r2SCAN predicts that N substituting for O near the interface of SiO2 on Si3N4 (distance to interface 2 = 1.4 Å, in a-SiO2, Si coordination number 2) (remark: one site in one model; one charge is only metastable; the same calculation in HSE06 missed its lab check) has a thermodynamic charge-state transition energy (+1/0) measured from the valence band top of amorphous Si3N4 of -0.61 eV.

HSE06 on r2SCAN+rVV10 geometries gives the tetragonal phase of ZrO2 (space group P42/nmc) with Al substituting 12.5% of cation sites and charge-compensating vacancies on 3.12% of O sites, the dopants stacked in consecutive adjacent cation planes normal to the polar phase's a axis (supercell of Zr28Al4O62, σij = 0 for all components) (remark: not checked against measurements; the polar phase is strongly distorted) a shift of the highest occupied level from its position in the polar Pca2_1 phase, using anion alignment of -0.10 eV and a CBM position referenced to the CBM of the polar Pca21 phase, using anion alignment of 0.04 eV.

r2SCAN+rVV10//rev-vdW-DF2 gives CH3F surface species on a NiAl(100) slab with aluminum termination (remark: the same calculation in rev-vdW-DF2 missed its lab check on binding energies) a ΔG_ads (harmonic approximation, 200 °C, 10 Pa) of 0.54 eV, a ΔG_ads (harmonic approximation, 300 °C, 10 Pa) of 0.75 eV and a ΔG_ads (harmonic approximation, 400 °C, 10 Pa) of 0.95 eV.

r2SCAN gives a Zn atom (bonded to 4 O at 1.90 to 2.05 Å) in amorphous phase of In-Ga-Zn-O with 2:1:2 cation stoichiometry (undefected host, quenched structure no. 7) (remark: such values missed their lab check; a learned potential made the glass; the sign means little, as η is near 1) a ⁶⁷Zn NMR quadrupolar coupling parameter C_Q of -19.3 MHz and an asymmetry parameter of the nuclear quadrupole interaction of 0.94.

rev-vdW-DF2 predicts that HCHO on MeCp-covered Rh(111) (MeCp coverage 1.9 nm⁻²) (lateral cell area: 1.57 nm²) has a shortest adsorbate-to-substrate C–Rh bond distance of 2.08 angstrom, a shortest adsorbate-to-substrate O–Rh bond distance of 2.16 angstrom, a length of the C–H bond in the adsorbed state of 1.11 angstrom and a length of the C–O bond in the adsorbed state of 1.39 angstrom.

r2SCAN predicts that a free-standing (0001) nanofilm (thickness 0.65 nm) of Os (P63/mmc) (slab of 3 atomic layers, ordered N adlayer (7.7 atoms/nm²) on the top surface, 300 K, transport along [1-100]) (remark: not checked against measurements) has a width-normalised Sharvin conductance GSh/W of 10.6 G₀/nm, a specific ballistic conductance Gb/A of 1.27 ×10¹⁵ S/m², a ballistic G/A as a fraction of the bulk value of 1.13, a fraction of bulk conductivity at the same constant scattering time of 0.684 and a fraction of the adsorbate-free film's ballistic conductance along the same lattice direction of 0.876.

HSE06 on r2SCAN geometries gives an In atom (neighbours O at 2.01, 2.04, 2.09 and 2.19 Å; nearest metal In at 3.25 Å; 2.42 Å from the defect) at an O vacancy (charge +2; the missing O was bonded to 3 In; nearest metals In at 2.3 Å, In at 2.4 Å, In at 2.4 Å, In at 3.2 Å and In at 3.5 Å) in amorphous indium-zinc oxide (5:1 In:Zn) (remark: such values missed their lab check, which had only other elements; a learned potential made the glass) a C_Q(¹¹⁵In) of 347 MHz and an asymmetry parameter of the nuclear quadrupole interaction of 0.78.

LAK on r2SCAN geometries gives a Ga atom (bonded to 4 O; 3.41 Å from the defect) at an O vacancy (charge 0; the missing O was bonded to 3 Ga; nearest metals Ga at 1.4 Å, Ga at 1.5 Å, Ga at 2.8 Å, Ga at 3.2 Å and Ga at 3.3 Å) in Ga2O3 (amorphous) (remark: such values missed their lab check; a learned potential made the glass) a ⁷¹Ga C_Q of 10.7 MHz.